Q: What does ωB97M-V//ωB97X-D3(BJ) give for gaseous Mo(EtCp)2⁺ (cation of: bis(ethylcyclopentadienyl)molybdenum)?
A: The ground-state spin multiplicity is 4.

Q: What does HSE06 give for the As vacancy in zinc-blende GaAs (F-43m) (charge +2, spin 1/2, about C3v symmetry, nucleus: Ga with 4 As at 2.45 to 2.46 Å, 7.83 Å from the atom with the most spin, mean of 6 alike) (remark: this charge is never the stable one; rough, as it's sensitive to the k-mesh; the isotropic part lacks core polarization)?
A: The isotropic ⁶⁹Ga hyperfine coupling a is 12.6 MHz and the axial ⁶⁹Ga hyperfine coupling b (A∥ = a + 2b) is 0.41 MHz.

Task: estimate the PBEsol on HSE06 geometries result for a vacancy of O in monoclinic HfO2 (P21/c) (charge +1, spin 1/2, on the O site with 3 Hf at a mean 2.08 Å, about C1 symmetry, nucleus: Hf with 6 O at 2.03 to 2.22 Å, 3.44 Å from the atom with the most spin) (remark: hardly checked against measurements for such a metal; the orbital term is left out, and may be large; the isotropic part lacks core polarization).
Answer: isotropic ¹⁷⁷Hf hyperfine coupling a 67.2 MHz and axial ¹⁷⁷Hf hyperfine coupling b (A∥ = a + 2b) 9.15 MHz

Task: estimate the LAK on r2SCAN geometries result for an O atom (neighbours Ga at 1.86 Å (which has 3 O), Zn at 1.92 Å (4 O), Zn at 2.01 Å (5 O), Zn at 2.07 Å (4 O); 2.94 Å from the defect) at an O vacancy (charge +1; the missing O was bonded to 1 Ga and 2 Zn; nearest metals Ga at 1.9 Å, Zn at 2.2 Å, Zn at 2.3 Å, Zn at 3.3 Å and Zn at 3.4 Å) in amorphous Ga-Zn oxide (Ga:Zn = 1:2) (remark: not checked against measurements; a learned potential made the glass; this form is never the stable one in HSE06).
Answer: isotropic ¹⁷O hyperfine coupling -53.5 MHz, principal ¹⁷O hyperfine value (smallest in size) -44.7 MHz, principal ¹⁷O hyperfine value (middle in size) -45.0 MHz and principal ¹⁷O hyperfine value (largest in size) -70.7 MHz

Task: estimate the RPBE ΔSCF on r2SCAN+rVV10 geometries result for a C atom (bonded to H and 2 C, and to 2 Mo of the surface; one of 4 alike) of intact adsorbed Ru(EtCp)2 on adsorbate-free Mo (110) facet (adsorbed at an areal density of 0.89/nm²) (remark: not checked against measurements; partly dissociated, with a bond stretched by over 18%).
Answer: core-level C 1s binding-energy shift (relative to C bonded to H, 2 C and Ru in gaseous Ru(EtCp)2, 1.43, 1.43 and 2.18 Å from its heavy neighbours, after adding the adsorbate-free surface's work function) -1.02 eV

Task: estimate the r2SCAN+rVV10//rev-vdW-DF2 result for the reaction HBr* → Br* + H* on Si-terminated C54-TiSi2(111) precovered with 18.4 Si per nm² (surface cell area 1.36 nm²) (remark: not checked against measurements; the surface itself rearranges; the layer rearranges into a lower form than its reference; an adsorbed state may be short-lived; the layer is metastable).
Answer: reaction energy (each species adsorbed separately) -1.96 eV

Q: What does ωB97M-V/SMD//B3LYP-D4 with no outer waters give for aqueous [Sc(OH)3(H2O)3] (distorted octahedral, singlet)?
A: The Wiberg bond order from Sc to hydroxide is 0.71 and the Wiberg bond order from Sc to water is 0.25.

Q: What does harmonic transition-state theory on RPBE//rev-vdW-DF2 give for the fragmentation of adsorbed MoO(OH) into MoO and OH adspecies on Si-terminated t-MoSi2(112)?
A: The log10 of the forward rate constant in s⁻¹ (200 °C) is 2.4, the log10 of the forward rate constant in s⁻¹ (300 °C) is 4.1, the log10 of the forward rate constant in s⁻¹ (400 °C) is 5.2 and the log10 of the backward rate constant in s⁻¹ (300 °C, per site at unit coverages) is 1.1.

Q: What does r2SCAN give for an O atom (bonded to 3 In and 1 Ga; 2.88 Å from the defect) at an O vacancy (charge +2; the missing O was bonded to 1 In, 1 Ga and 1 Zn; nearest metals In at 1.9 Å, Zn at 2.0 Å, Ga at 2.5 Å, Ga at 3.1 Å and Ga at 3.3 Å) in a-InGaZnO4 obtained at a quenching rate of 270 K ps⁻¹ (remark: such values missed their lab check; a learned potential made the glass)?
A: The quadrupole coupling C_Q of ¹⁷O is 2.35 MHz and the field-gradient asymmetry η is 0.75.

Q: What does a collision-limit estimate on ωB97M(2)//PBE0-D3(BJ) give for the gas-phase reaction SiCl3(OH) → SiCl3 + OH (remark: not checked against measurements)?
A: The log10 of an upper bound on the high-pressure rate constant in s⁻¹ (200 °C) is -42.1, the log10 of an upper bound on the high-pressure rate constant in s⁻¹ (300 °C) is -31.7 and the log10 of an upper bound on the high-pressure rate constant in s⁻¹ (400 °C) is -24.3.

Task: estimate the transition-state theory on rev-vdW-DF2//r2SCAN+rVV10 result for tetrakis(dimethylamido)hafnium adsorbed on a full inhibitor layer of (diethylamino)trimethylsilane (bound by SiMe3(NEt2) → SiC7H18N* + ½ H2; 2.0 per nm²) on bare (110) face of tungsten (1.48 nm² supercell, gas pressure 10 Pa) (remark: not checked against measurements; its electronic state is in doubt; with estimated vibrations).
Answer: log10 of the equilibrium fractional coverage by the intact molecule, ignoring reactions (250 °C) -9.3

Task: estimate the rev-vdW-DF2 result for Ru(acac)3 on Ru(0001) with 12.6 preadsorbed Si atoms per nm² (1.59 nm² cell, acac: acetylacetonate) (remark: this method missed its lab check on clean surfaces; the surface itself rearranges; an adsorbed state may be short-lived; the layer has a lower arrangement that the search missed; the search may have missed a lower arrangement of the layer).
Answer: adsorption energy (negative if bound) -0.87 eV

Q: What does r2SCAN + SOC give for Ir2LaSi2 (P4/nmm) (r2SCAN lattice parameters and atomic positions)?
A: The ballistic conductance per area (across the (001) plane) is 0.165 ×10¹⁵ S/m², the ballistic conductance per area (across the (100) plane) is 0.549 ×10¹⁵ S/m², the ballistic conductance per area (across the (110) plane) is 0.543 ×10¹⁵ S/m², the ballistic conductance per area (across the (101) plane) is 0.517 ×10¹⁵ S/m² and the ballistic conductance per area (across the (111) plane) is 0.523 ×10¹⁵ S/m².

Task: estimate the LAK on r2SCAN geometries result for Ge-doped 3C-SiC (F-43m) with 6.25% of the C sites substituted (3.0×10²¹ cm⁻³) (non-SOC calculation, ordered array of neutral impurities, host at its undoped r2SCAN lattice constants) (remark: not checked against measurements).
Answer: band velocity relative to the undoped band's (corrected for the array's band folding, conduction band, at the level that one electron per dopant would reach) 1.01, spectral weight kept by the unfolded band (conduction band, at the level that one electron per dopant would reach) 86 %, share of the band on Ge (conduction band, at the level that one electron per dopant would reach) 5.2 % and share of the band on the replaced atom before doping (conduction band, at the level that one electron per dopant would reach) 1.4 %

Task: estimate the r2SCAN result for Zr on Al's site next to interstitial H in wurtzite AlN (P63mc) (in its lowest form at each charge) (remark: the pair may not be bound; not checked against measurements).
Answer: relaxation volume (charge +2, Fermi level at the valence band top) 11.1 Å³, relaxation volume (charge +2, Fermi level at the conduction band bottom) 24.6 Å³, slope of the formation energy with tensile biaxial strain in the (001) plane (charge +2, Fermi level at the valence band top) -73 meV/%, slope of the formation energy with tensile strain under uniaxial stress along [100] (charge +2, Fermi level at the valence band top, minimum over orientations) -28 meV/% and slope of the formation energy with tensile strain under uniaxial stress along [100] (charge +2, Fermi level at the valence band top, maximum over orientations) -25 meV/%

Q: What does ωB97M(2)//PBE0-D3(BJ) give for gaseous [V(NMe2)4]2 (remark: a ground state's spin is unsure)?
A: The energy of the broken-symmetry singlet relative to the triplet is 0.0 kJ/mol.

Q: What does ωB97M-V//ωB97X-D3(BJ) give for the gas-phase dissociative ionization e⁻ + MoO2Cl(NMe2) → MoOCl(NMe2) + O⁺ + 2 e⁻ (remark: not checked against measurements; a ground state's spin is unsure)?
A: The thermochemical threshold energy at 0 K is 20.07 eV.

Q: What does r2SCAN+rVV10 give for ethanethiol on the bare MgO(100) surface (molecular adsorbate, areal density 0.71 nm⁻²)?
A: The net Bader charge on the adsorbate is -0.09 e and the vacuum level shift on adsorption is 0.04 eV.

Task: estimate the r2SCAN result for Au solute at the Cu(111)∥bcc-Ta(110) CSL interface (area per solute 0.78 nm², surface cell ratio 14:10, relative rotation 10.2°, residual Ta strain 3.1% / -2.7%) (remark: not checked against measurements; an idealized interface, with no sites tried inside the Ta).
Answer: segregation energy from a substitutional site in bulk Cu (negative if bound) (most stable site) -0.38 eV

Task: estimate the r2SCAN+rVV10 result for La-doped m-HfO2 (P21/c, 6.25% cation substitution, 1.56% of O sites vacant for charge compensation, dopants filling successive cation planes normal to the polar-phase c axis) (σ = 0, Hf30La2O63 supercell).
Answer: mean Bader charge of La 2.09 e, mean Bader charge of Hf 2.72 e and mean Bader charge of O -1.36 e

Task: estimate the vdW-DF2 result for EtNH2 adsorbed on bare Cu(111) (molecular adsorbate, areal density 1.14 nm⁻²) (remark: the same calculation in r2SCAN+rVV10 missed its lab check).
Answer: adsorption energy (negative if bound) -0.64 eV

Task: estimate the r2SCAN result for zinc blende GaN with Zn on 12.5% of the cation sites and Ti on 12.5% of the cation sites (stress-free, one quasi-random Ga36Zn6Ti6N48 cell) (remark: not checked against measurements).
Answer: energy relative to the wurtzite phase -9.0 meV per formula unit

Task: estimate the transition-state theory on r2SCAN+rVV10 result for the reaction C (adatom) + Si (top layer) → C (top layer) + Si (adatom) (an adatom's exchange into the top layer) on clean Si(001)-2×1, strained by −3.0% in its plane (2.22 nm² cell) (remark: not checked against measurements).
Answer: log10 of the rate constant of crossing the barrier in s⁻¹ (400 °C) 4.8, log10 of the rate constant of crossing the barrier in s⁻¹ (600 °C) 6.7, log10 of the rate constant of crossing the barrier in s⁻¹ (800 °C) 7.9 and log10 of the rate constant of crossing the barrier in s⁻¹ (1000 °C) 8.7

Task: estimate the r2SCAN result for a peroxo defect of charge +2 arising from hole self-trapping in noncrystalline Ga-Zn oxide (Ga:Zn molar ratio 5:1) (charge +2, as a peroxide ion, with O bonded to Ga at 1.97 Å, Zn at 2.05 Å, Zn at 2.09 Å, and O bonded to Ga at 1.98 Å, Zn at 2.12 Å) (remark: a learned potential made the glass; the holes would rather be in the valence band).
Answer: O-O bond length 1.538 Å, highest harmonic wavenumber of the defect's atoms, with the host held 792 cm-1 and mean Bader charge of that O -0.73 e